Calculated properties

MgTiSe3 (space group P4mm) by r2SCAN+D3(BJ) -> theoretical smallest direct gap 1.299 eV
Si$_6$C$_5$Ge (space group No. 8), -4.5% biaxial strain in the (010) plane by GGA-PBEsol -> lattice parameter a 16.20 Å, lattice parameter b 3.249 Å, lattice constant c 5.051 Å, mass density 3.763 g cm⁻³, nearest-neighbor distance averaged over all atoms 1.885 Å, shortest bond length from Si to its first coordination sphere 1.816 Å
Ta$_4$MoN$_4$Cl$_4$ (space group No. 156) by rev-vdW-DF2 -> average volume per atom 16.7 Å³ per atom
intermetallic WMo$_2$ (space group No. 12), +2% biaxial strain in the (001) plane by GGA-PBEsol -> average volume per atom 15.8 Å³ per atom
spinel MnCr$_2$S$_4$ (space group No. 227) by r²SCAN (remark: not the ground state; without LO-TO splitting) -> maximum zone-center phonon frequency (no LO-TO splitting) 365 cm-1
intermetallic Ru$_6$Ir (space group No. 164), +1.6% biaxial strain in the (10-10) plane by r²SCAN -> average volume per atom 14.0 Å³ per atom
ordered Sb$_2$Se$_{1.5}$Te$_{1.5}$ (space group No. 6) by PBE+D3(BJ) -> theoretical smallest direct gap 0.483 eV
Cu$_2$PbSnS$_5$ (copper lead tin sulfide) (space group No. 156) by rSCAN -> mean density of states in a window of roughly ±0.2 eV centred on E$_F$ 0.682 states/eV per atom
NiSi (nickel silicide) (space group No. 59), +1.5% biaxial strain in the (001) plane, other dimensions held by r²SCAN -> mean density of states in a window of roughly ±0.2 eV centred on E$_F$ 0.280 states/eV per atom, mean magnitude of the group velocity on the Fermi surface 5.939 10⁵ m/s
HfZrTiN3 (space group P3m1), -1% uniaxial strain along [0001] by GGA-PBE -> lattice parameter a 3.178 Å, lattice constant c 7.634 Å, mass density 8.943 g cm⁻³, nearest-neighbor distance averaged over all atoms 2.209 Å, shortest bond length from N to its first coordination sphere 2.161 Å, longest center-to-vertex distance in the N coordination polyhedron 2.306 Å
ordered ZnS$_{0.8}$Se$_{0.2}$ (space group No. 119), +2.4% biaxial strain in the (001) plane by GGA-PBEsol -> harmonic mean of the directional hole effective masses 0.343 m_e, elastic strain energy 5.819 meV atom⁻¹, average in-plane stress (tensile positive) 1.990 GPa
intermetallic Hf$_2$CoCu (space group No. 123) by SevenNet-0 (machine-learned potential) -> Hill shear modulus 21.38 GPa, VRH Young's modulus 61.03 GPa, elastic constant C$_{11}$ 185.3 GPa, elastic constant C$_{12}$ 109.7 GPa, elastic constant C$_{13}$ 125.6 GPa, elastic constant C$_{33}$ 163.7 GPa